Calculated properties

## MgIn2Sn [Cmmm]
revPBE+D3 results
remark: doubtful: it includes the strain energy of another functional's geometry
energy of mixing from In3Sn and Mg3Sn in the Cmmm structure: -58.28 meV/atom